Calculations on rhombohedral CaAgSeCl in R-3m (ε_biax = -1.5% in the (0001) plane) with revPBE0 yield a computed band gap Eg of 3.36 eV.

Calculations on cubic CsRbSe in F-43m with PBEsol+D3(BJ) yield a conduction-band effective mass of 0.36 m0.

With DFT-PBEsol, we obtain for hexagonal Sr2AuGa3 in P-6m2 a lowest q = 0 optical phonon frequency ν_opt (minus sign if imaginary) of 58.34 cm-1, a basal-plane ρe-ph at 300 K of 37.18 μΩ cm, an e-ph resistivity at 300 K (I ∥ c) of 41.23 μΩ cm, an electron-phonon mass enhancement parameter λ of 0.618 and an electron mean free path λ (300 K) of 4.122 nm.

Calculations on rhombohedral Sr2GaAl in R3m with rVV10+SOC yield a DOS near EF (about ±0.2 eV) of 0.569 states/eV per atom.

With SG4, we obtain for orthorhombic K3F2Br in Immm an elastic-constant Debye temperature TD of 224.5 K.

Calculations on monoclinic AcLuO2Se in C2/m with DFT-HSE06 yield a computed band gap Eg of 2.83 eV.

Calculations on monoclinic Ca4H6BrCl in C2/m (ε_biax = -0.75% in the (010) plane) with r²SCAN+D3(BJ) (remark: without LO-TO splitting) yield an ω_max(Γ) of 1189 cm-1.

With DFT-r2SCAN, we obtain for NaLi3Be2S4 in Cm a Na–neighbour distance averaged over the 10 closest atoms of 2.896 Å and a Li–neighbour distance averaged over the 10 closest atoms of 2.861 Å.